First-principles data

Q: What does PET-MAD-S 1.6 (machine-learned potential) give for a neutral P vacancy (site 1 of 2) in Nb2AsP in Cc (32-atom cell, from the pure elements)?
A: The formation energy is 4.33 eV.